First-principles data

* amorphous SiO2 with 2.1 OSiMe3 and 2.1 OH per nm², O atom (in O2; bonded to O, and to Si of the surface) of reacted O2 (turned into CH3O2 (with CH3 from the slab, on Si)), coverage 0.69 per nm²: r²SCAN ΔSCF on r²SCAN+rVV10 geometries (remark: not checked against measurements; one small patch, and a learned potential made the glass; the surface is metastable, as it has a lower form; other products may be lower) O 1s CLS relative to O coordinated to 2 H in an isolated H$_2$O molecule -2.26 eV, ΔBE_initial(O 1s) vs. O bonded to 2 H in H$_2$O(g) 0.64 eV, final-state component ΔE$_{final}$ of the O 1s shift from O bonded to 2 H in H$_2$O gas -2.90 eV
* amorphous In-Zn oxide (In:Zn = 1:5), O atom (neighbours Zn at 1.96 Å (which has 4 O), Zn at 1.99 Å (4 O), Zn at 2.00 Å (4 O), In at 2.12 Å (5 O)), defect-free, quenched sample 5: r²SCAN ΔSCF (remark: not checked against measurements; a learned potential made the glass) O 1s core-level binding energy shift relative to the O average in the defect-free film 0.01 eV
* amorphous phase of In-Ga-Zn-O with 1:2:1 cation stoichiometry, O atom (neighbours Ga at 1.77 Å (which has 3 O), Zn at 1.98 Å (4 O), In at 2.10 Å (5 O); 3.03 Å from the defect) at an O vacancy (charge 0; the missing O was bonded to 1 In and 2 Ga; nearest metals Ga at 1.6 Å, In at 1.9 Å, Ga at 2.4 Å, Zn at 2.8 Å and In at 3.6 Å): HSE06 ΔSCF on r²SCAN geometries (remark: not checked against measurements; a learned potential made the glass) O 1s core-level binding energy shift relative to the O average in the defect-free film 0.10 eV
* monoclinic gallium oxide, defect pair of a S-on-O substitution and a Ga-site vacancy (SO–VGa), charge -3, on the Ga site with 4 O at 1.84 to 1.87 Å, the Ga site with 4 O at 1.84 to 1.87 Å, the Ga site with 4 O at 1.84 to 1.87 Å and the O site with 3 Ga at 1.84 to 1.94 Å, atom: O with 3 Ga at 1.89 to 1.93 Å, 2.0 Å from the defect: PBEsol ΔSCF on r²SCAN geometries (remark: such values missed their lab check) ΔE$_B$(O 1s) relative to the same site in the perfect lattice -1.93 eV, ΔE$_B$(O 1s) relative to the perfect-crystal O site average -1.82 eV
* amorphous In-Ga oxide (In:Ga = 1:1), O atom (neighbours Ga at 1.88 Å (which has 4 O), Ga at 1.91 Å (4 O), In at 2.18 Å (5 O), In at 2.26 Å (5 O)), defect-free, quenched sample 8: HSE06 ΔSCF on r²SCAN geometries (remark: not checked against measurements; a learned potential made the glass) O 1s core-level binding energy shift relative to the O average in the defect-free film 0.97 eV
* a-Al$_2$O$_3$/a-SiO$_2$ stack, O atom (bonded to 3 Al at 1.77 to 1.85 Å; 2.0 Å from the defect's centre; 1.6 Å into the amorphous Al2O3 from the interface) at an O vacancy with added 2 H (charge +2; 3.0 Å into the amorphous Al2O3 from the interface) in a stack: PBEsol ΔSCF on HSE06 geometries (remark: atoms' shifts narrowly missed their lab check; one small model of the interface) oxygen 1s binding energy minus its average over the interior of the amorphous Al$_2$O$_3$ lacking the defect 1.57 eV, O 1s ΔBE (initial-state part, ref. mean BE inside a-Al$_2$O$_3$ without the defect) 1.51 eV, ΔBE(O 1s), final-state component, w.r.t. avg. BE inside defect-free a-Al$_2$O$_3$ 0.06 eV
* HfO$_2$-on-SiO$_2$ dielectric stack on the (001) surface of silicon, O atom (bonded to 3 Hf at 1.98 to 2.16 Å; 1.6 Å from the defect's centre; 0.9 Å into the amorphous HfO2 from the SiO2/HfO2 interface nearest the channel's upper face) at an O vacancy (charge 0; 1.6 Å into the amorphous HfO2 from the SiO2/HfO2 interface nearest the channel's upper face) in a stack: PBEsol ΔSCF on HSE06 geometries (remark: atoms' shifts narrowly missed their lab check; one small model of the interface; atoms move off their sites; the defect has rebonded away from its first site; a final state kept from drawing electrons into an empty level; includes this model's interface dipole) O 1s CLS vs. the average BE in the interior of the defect-free a-SiO$_2$ layer atop the channel -1.37 eV, initial-state (ground-state) contribution to the O 1s CLS vs. the mean line in defect-free amorphous SiO$_2$ on the upper face of the channel -0.14 eV, final-state (screening) part of the O 1s shift relative to the mean line inside the amorphous SiO$_2$ on the channel's upper face without the defect -1.23 eV
* alpha-Al2O3 (R-3c), Si on Al's site next to Y on Al's site, charge +1, atom: O with 1 Si at 1.86 Å, 2 Al at 1.86 to 1.93 Å and 1 Y at 2.34 Å, 1.9 Å from the defect: r²SCAN ΔSCF (remark: such values missed their lab check) ΔBE(O 1s) vs. defect-free bulk 0.46 eV, initial-state component of the oxygen 1s XPS chemical shift, referenced to the defect-free host 0.66 eV, ΔE$_B$(O 1s) due to final-state effects (vs. the pristine host) -0.20 eV